Simulation summary

At the optB86b-vdW level, Se substituting for Bi in CsNa2Bi in P-3m1 (1 in 8) (remark: doubtful: it includes the strain energy of another functional's geometry) shows an energy of substitution of -0.81 eV.

At the PBEsol level, the (11-20) surface of Cs2Rb2HgBi2 in R-3m (12.7 Å film) shows a conduction band minimum below the vacuum level of 2.28 eV.

According to HSE06, monoclinic TaTi2Hf3N6(010) in No. 12 (film thickness 9.3 Å) has an average DOS within approximately ±0.2 eV of the Fermi level of 0.302 states/eV per atom.

According to r²SCAN+rVV10, Ba substituting for K in Rb2KNbO4 in I-42m (1 in 4) (remark: doubtful) has a M_tot per cell of 0.185 Bohr magnetons and a maximum local spin moment of 0.014 Bohr magnetons.

At the PET-OMat-S (machine-learned potential) level, the (100) surface of Ni2MnGa in I4/mmm (7.5 Å film) shows a specific surface energy of 1.79 J/m².

According to r²SCAN, a sheet of monoclinic PbGe2Br6 in No. 12 (layer number N = 1) has a hole conductivity effective mass (directional harmonic mean) of 1.379 m₀.

According to HSE06, Zn substituting for Tl (site 2 of 2) in Tl2InBiBr6 in R3 (1 in 8) has a calculated maximum gap around the Fermi energy of 1.800 eV and a calculated E_LUMO − E_HOMO of 0.000 eV.

According to r²SCAN+D3(BJ), trigonal Zr3SSe4Te in No. 156 has a cell length a of 3.795 Å and a unit cell dimension c of 18.70 Å.

At the MACE-MPA-0 (machine-learned potential) level, monoclinic CdPb4Te5 in No. 12 shows a Voigt–Reuss–Hill shear modulus of 15.07 GPa, an E_VRH of 40.12 GPa, an elastic stiffness constant C11 of 56.52 GPa, an elastic stiffness constant C12 of 32.34 GPa, an elastic stiffness constant C13 of 30.18 GPa and an elastic stiffness constant C33 of 58.47 GPa.

According to r²SCAN, Pd8In in I4/mmm has an enthalpy of formation of -0.24 eV atom⁻¹.

At the r²SCAN level, substitutional tin on the indium site (SnIn) (4-fold site) in tetragonal In3O4 in No. 141 (1 out of 12) shows an energy of substitution of 0.48 eV.

According to AM05+U, a neutral oxygen-site vacancy (VO) (site 1 of 3) in betaII-MnLi2SiO4 (supercell size: 32 atoms) has a M_tot per cell of 20 Bohr magnetons and a maximum local spin moment of 4.623 Bohr magnetons.

According to rVV10, a sheet of monoclinic ZrHf4S8Te2 in No. 12 (2-layer-thick film) has a cleavage energy E_cl of 0.32 J/m².

At the PBEsol level, a neutral palladium-site vacancy (VPd) in hexagonal NiPdCo4 in No. 187 (vs. pure elements, 54 atoms/cell) shows an energy of formation of 0.94 eV.

At the PBEsol level, trigonal Ru3Zr2Hf in No. 164 (remark: without LO-TO splitting) shows a highest optical phonon frequency at Γ of 217 cm^-1.

According to r²SCAN+SOC, substitutional tantalum on the zirconium site (TaZr) in rock-salt ZrN (1 out of 27) has an energy of substitution of 2.00 eV.

According to r²SCAN+SOC, the (010) surface of FrAsH in C2/m (8.6 Å film) (remark: doubtful: it includes the strain energy of another functional's geometry) has a specific surface energy of 0.38 J/m².

At the PBEsol level, the (110) surface of ZrCuGaSe3 in Cmcm (10.8 Å film) shows a conduction band minimum below the vacuum level of 4.45 eV.

According to r²SCAN, Mg2Zn3S3O2 in P1 has an enthalpy of formation of -1.57 eV atom⁻¹.

According to PBEsol, the (001) surface of Ni2SnSb in Pmmn (13.5 Å film) has a vacuum work function of 4.42 eV.

At the PET-OMat-S (machine-learned potential) level, tetragonal Al3CoRhIr in No. 99 (remark: without LO-TO splitting) shows a highest optical phonon frequency at Γ of 410 cm^-1.

According to BEEF-vdW, Ni substituting for Pd in Pd2B in Pnnm (12.5% Ni) has an average DOS within approximately ±0.4 eV of the Fermi level of 0.288 states/eV per atom.

At the r²SCAN level, substitutional titanium on the manganese site (TiMn) in cubic AlFeMnMo in No. 216 (1 out of 8) shows an average DOS within approximately ±0.4 eV of the Fermi level of 0.777 states/eV per atom, a spin polarization ratio near the Fermi energy of -29.64 %, a M_tot per cell of 37.17 Bohr magnetons and a maximum local spin moment of 3.355 Bohr magnetons.

At the HSE06 level, monoclinic GeSi5(001) in No. 13 (film thickness: 12.3 Å, termination: H) (remark: doubtful: the cells may differ in a second way, such as a distortion that only some of them made, so their differences needn't come from the stated change) shows a conduction band minimum below the vacuum level of 3.64 eV.

According to HSE12, orthorhombic Ga2Ni2Ca in No. 69 has a calculated bandgap of 0.00 eV.

According to r²SCAN+rVV10, substitutional germanium on the gallium site (GeGa) in β-GaS (1 out of 16) (remark: doubtful) has an energy of substitution of 2.20 eV.

At the PBEsol level, tetragonal LiNaFr2Te2 in No. 115 shows a V/N of 37.8 Å3/atom.

According to PBEsol, substitutional antimony on the vanadium site (Sb_V) (4-fold site) in tetragonal VSc2O5 in No. 82 (1 out of 5) has an average DOS within approximately ±0.4 eV of the Fermi level of 0.270 states/eV per atom and a spin polarization ratio near the Fermi energy of 78.42 %.

At the vdW-DF-cx level, monoclinic WMo2BaSe3 in No. 11 shows an average DOS within approximately ±0.4 eV of the Fermi level of 0.482 states/eV per atom.

At the r²SCAN level, a neutral In vacancy (10-fold site) in Sr2In3 in Fdd2 (30-atom cell, In-rich) shows an energy of formation of 1.00 eV.

According to PBEsol, GaNb2C MAX phase(11-20) (film thickness 7.8 Å) has an average DOS within approximately ±0.2 eV of the Fermi level of 0.623 states/eV per atom.

At the vdW-DF-C09 level, orthorhombic GaCuAu4(010) in No. 65 (film thickness 5.4 Å) (remark: doubtful: it includes the strain energy of another functional's geometry) shows a specific surface energy of 1.43 J/m².